DFT-r2SCAN gives AsGe2La5 in I4/mcm, no. 140 a magnetic moment of 0.00 μB per atom.
As measured, Al5Gd3O12 (Ia-3d) has a density of 5.95 g/cm³ (garnet). DFT-r2SCAN predicts that Al5Gd3O12 garnet has a shear modulus of 109 GPa, a Young's modulus of 273 GPa, a Poisson ratio of 0.25, a density of 5.98 g/cm³, a hydrostatic bulk modulus of 185 GPa and a universal anisotropy index of 0.00.